rev-vdW-DF2 predicts that solid Zr(C4H9Se)2(C5H5)2 (C4H9Se has SMILES CC(C)(C)[Se-]) (P41212 molecular crystal, primitive cell of 4 formula units) has an average zirconium–selenium bond length of 2.660 Å, an average zirconium–carbon bond length of 2.528 Å, a shortest intermolecular C···H distance of 2.69 Å, a shortest intermolecular Se···H distance of 2.80 Å and a nearest C–C distance between neighbouring molecules of 3.46 Å.